Simulation summary

Calculations on In on Hf's site near the interface of amorphous HfO2 on amorphous InGa3Zn2O8 (1.8 Å into the amorphous HfO2 from interface 1, at a site bonded to 6 O) with r2SCAN (remark: one site in one model; shallow levels aren't counted) yield a stable charge state at the VBM of amorphous InGa$_{3}$Zn$_{2}$O$_{8}$ of 1 e and a most stable charge state when E$_{F}$ lies at the CBM of a-InGa$_{3}$Zn$_{2}$O$_{8}$ of -1 e.